| compound | symmetry | method | result | observed |
|---|---|---|---|---|
| Cu4PbP10 | R3m | r2SCAN shifted to the HSE06 gap | static index of refraction (electronic only) 3.49; electronic contribution to the dielectric constant 12.2; RI at 589 nm 4.48; optical birefringence (λ → ∞) 0.029; optical anisotropy Δn (589 nm) 0.175; energy at which direct absorption first reaches 1 per micrometre 1.81 eV | - |
| Tl3BiP2O8 | P-3m1 | r2SCAN shifted to the HSE06 gap + spin-orbit coupling | static index of refraction (electronic only) 2.04; electronic contribution to the dielectric constant 4.17; RI at 589 nm 2.11; optical birefringence (λ → ∞) 0.013; optical anisotropy Δn (589 nm) 0.016; ν_d 21 | - |
| TiZnLa2O6 | P2_1/c | r2SCAN shifted to the HSE06 gap | static index of refraction (electronic only) 2.16; electronic contribution to the dielectric constant 4.65; RI at 589 nm 2.21; optical birefringence (λ → ∞) 0.025; optical anisotropy Δn (589 nm) 0.026; ν_d 31 | - |
| Pu2BiCs3Te6 | C2/m | r2SCAN+rVV10 shifted to the HSE06 gap | static index of refraction (electronic only) 2.49; electronic contribution to the dielectric constant 6.19; RI at 589 nm 2.70; optical birefringence (λ → ∞) 0.183; optical anisotropy Δn (589 nm) 0.285; energy at which direct absorption first reaches 1 per micrometre 2.45 eV | - |
| C9H20Cl4N4O2Si | P2_1 | r2SCAN+rVV10 shifted to the HSE06 gap | static index of refraction (electronic only) 1.64; electronic contribution to the dielectric constant 2.68; RI at 589 nm 1.66; optical birefringence (λ → ∞) 0.067; optical anisotropy Δn (589 nm) 0.071; ν_d 52 | - |
| Ca4P2Se | Fd-3m | r2SCAN+rVV10 shifted to the HSE06 gap | static index of refraction (electronic only) 2.28; electronic contribution to the dielectric constant 5.20; RI at 589 nm 2.50; energy at which direct absorption first reaches 1 per micrometre 2.95 eV; calculated absorption edge offset above E_g 0.95 eV; energy at which direct absorption first reaches 10 per micrometre 3.09 eV | - |
| VHgAgO4 | C2 | r2SCAN shifted to the HSE06 gap | static index of refraction (electronic only) 2.20; electronic contribution to the dielectric constant 4.84; RI at 589 nm 2.29; optical birefringence (λ → ∞) 0.142; optical anisotropy Δn (589 nm) 0.168; ν_d 16 | - |
| wurtzite GaN | - | r2SCAN shifted to the HSE06 gap | static index of refraction (electronic only) 2.22; electronic contribution to the dielectric constant 4.94; RI at 589 nm 2.29; optical birefringence (λ → ∞) 0.026; optical anisotropy Δn (589 nm) 0.030; ν_d 22 | refractive index 2.35 (wurtzite, at 1000 nm), electronic permittivity 5.35 |